compound	space group	method	enthalpy of formation [eV/atom]
YSiH	Cmcm	r2SCAN	-0.8
BiScN2	R-3m	r2SCAN+rVV10	-0.6
Y-Th compound YTh3	R-3m	r2SCAN	0.0
tantalum monohydride	P42/mmc	r2SCAN	-0.1
YSbSe	P4/nmm	r2SCAN	-1.5
Ag-Au-Cd compound AgAuCd2	Fm-3m	r2SCAN	-0.2
Ca2AsI	R-3m	r2SCAN+rVV10	-1.7
Ba2ZnF6	I4/mmm	r2SCAN	-3.7
BaBe2(PO4)2	P21/c	r2SCAN	-2.9
Ca-W-Al compound CaW2Al4	I4/mmm	r2SCAN	-0.2
Nb-Ir compound Nb3Ir	Pm-3n	r2SCAN	-0.5
Mg2PtSb (magnesium platinum antimonide)	Fm-3m	r2SCAN	-0.4
TiCoAl5	P4/mmm	r2SCAN	-0.4
SrTa2N4 (strontium tantalum nitride)	Cmcm	r2SCAN	-1.3
ThPb	Fm-3m	r2SCAN+rVV10	-0.5
Y3MgN (yttrium magnesium nitride)	Imma	r2SCAN+rVV10	-0.9